First-principles data

| Formula | Symmetry | Case | Functional | Valence band maximum below the vacuum level [eV] | observed |
|---|---|---|---|---|---|
| C10H4O4Pb | P-1 | (101) surface, ending in O over O and C, from the bulk band edges | r²SCAN+rVV10 | 6.91 | - |
| KCeGeSe₄ | P2₁, no. 4 | (10-1) surface, outermost layer Ce, subsurface Se, from the bulk band edges | r²SCAN+rVV10 | 4.11 | - |
| BeB₁₂C₂ | R-3m, no. 166 | (10-14) surface, outermost layer half a layer of Be, subsurface 3 B, from the bulk band edges | HSE06 | 5.66 | - |
| BaNb₂O₆ (barium metaniobate) | Pbam, no. 55 | (100) surface, outermost layer O, subsurface O and O, from the bulk band edges | HSE06 | 7.21 | - |
| beta-manganese pyrovanadate | - | (111) surface, outermost layer O, subsurface O, from the bulk band edges | r²SCAN+U | 6.68 | Mn2V2O7 (phase not stated): ionisation energy = 5.5 eV (film, UPS) |
| Cu₂CdSiTeS₃ | Cm, no. 8 | (111) surface, outermost layer Cu, subsurface S, from the bulk band edges | r2SCAN | 5.24 | - |
| zircon-type ScVO4 | I41/amd | (110) surface, ending in 2 O over ScV, from the bulk band edges | HSE06 | 8.96 | - |
| Ba₂La₂NiTe₂O₁₂ | R-3, no. 148 | (01-12) surface, outermost layer LaO, subsurface O, from the bulk band edges | HSE06 | 6.25 | - |
| cubic barium yttrium tantalate | - | (100) surface, outermost layer O, subsurface 2 Ba, from the bulk band edges | HSE06 | 4.97 | - |
| Aurivillius-phase barium bismuth tantalate | I4/mmm, no. 139 | (001) surface, outermost layer 2 O, subsurface Ta, from the bulk band edges | r2SCAN | 6.66 | - |
| K₂CaZr(C₂O₄)₄·8H₂O | I-4, no. 82 | (100) surface, outermost layer O, subsurface O (out of 3 O), C, half a layer of H, C, 2 O (out of 3 O), O, 2 H, 2 O and O, from the bulk band edges | HSE06 | 8.30 | - |
| La₃NiAlS₇ | P6₃, no. 173 | (10-10) surface, outermost layer half a layer of Ni, subsurface S, from the bulk band edges | r2SCAN | 5.61 | - |
| huntite-type lanthanum iron borate | - | (11-23) surface, outermost layer 3 O, subsurface B, from the bulk band edges | r²SCAN+U | 6.71 | - |
| PaCl₅ (protactinium pentachloride) | C2/c, no. 15 | (001) surface, outermost layer Cl, subsurface Cl and PaCl, from the bulk band edges | HSE06 | 9.31 | - |
| CaGaO(BO₃) | Ccc2, no. 37 | (010) surface, outermost layer O, subsurface Ca, from the bulk band edges | r2SCAN | 6.48 | - |
| Sr6Rh5O15 | R32 | (10-11) surface, ending in half a plane of O over Sr, from the bulk band edges | HSE06 | 4.66 | - |
| BaLaCuS₃ | Pnma, no. 62 | (001) surface, outermost layer Cu, subsurface S, from the bulk band edges | r2SCAN | 4.98 | - |
| MgCdSi2As4 | I-4 | (101) surface, ending in half a plane of As over Cd, from the bulk band edges | HSE06 | 5.11 | - |
| Cs₂Cu₃SnF₁₂ | R-3m, no. 166 | (0001) surface, outermost layer 3 F, subsurface 3 Cu, from the bulk band edges | r2SCAN | 6.39 | - |
| beta-beryllium oxide | - | (110) surface, outermost layer half a layer of Be₂O₂, subsurface Be, from the bulk band edges | HSE06 | 8.32 | - |
| Cu₂MgSnTe₄ | I-4, no. 82 | (001) surface, outermost layer half a layer of CuSn, subsurface 2 Te, from the bulk band edges | r²SCAN+rVV10 | 5.09 | - |
| SrFe₃O(PO₄)₃ | P2₁/m, no. 11 | (001) surface, outermost layer O, subsurface O and 2 O, from the bulk band edges | r²SCAN+U | 8.60 | - |
| MgNiO2 | P4/mmm | (001) surface, ending in MgO over NiO, from the bulk band edges | r²SCAN+U | 4.87 | - |
| Hf₃Sn₂S₈ | C2/m, no. 12 | (100) surface, outermost layer Sn, subsurface 4 S, from the bulk band edges | r2SCAN | 4.67 | - |